Simulation summary

tetragonal AlGaMgTe4 (I-4, No. 82) by a fit to the RPA's screening (on r2SCAN's bands) => inverse range of the dielectric screening 1.12 Å⁻¹
monoclinic Pb2O3(10-1)/cubic TiNiSn(110) heterostructure by r2SCAN+rVV10 with HSE06 band edges => barrier height for holes going from Pb2O3 to TiNiSn -1.43 eV, barrier height for electrons going from TiNiSn to Pb2O3 -0.0416 eV
triclinic Ga2Si2O7 (P-1, No. 2), nonmagnetic calculation by DFT-r2SCAN => ρ 4.22 g/cm3, cohesive energy E_c 5.74 eV per atom
tetragonal Pd4S(100) with a CsCl-type NdZn(110) overlayer by r2SCAN+rVV10 => W_sep 3.75 J/m^2, shortest interatomic distance across the interface 2.38 Å, Φ(NdZn) − Φ(Pd4S) -1.50 eV
orthorhombic Sr3P4(010) with a fcc Pt(111) overlayer by r2SCAN+rVV10 (remark: this method failed a lab check: work of separation) => W_sep 2.24 J/m^2
trigonal HfS2(0001)/monoclinic Ga4GeO8(001) heterostructure by r2SCAN+rVV10 with HSE06 band edges => barrier height for holes going from HfS2 to Ga4GeO8 2.51 eV, barrier height for electrons going from Ga4GeO8 to HfS2 0.106 eV
P-62m Pd2Ge(10-10) on P-6m2 ZrTe(10-11) by r2SCAN+rVV10 => shortest interatomic distance across the interface 2.65 Å, Φ(Pd2Ge) − Φ(ZrTe) 1.43 eV
Al3Lu on amorphous ZrO2 by DFT-r2SCAN (remark: a learned potential made the glass; this method failed a lab check: effective work function on HfO₂) => metal gate effective work function 3.66 eV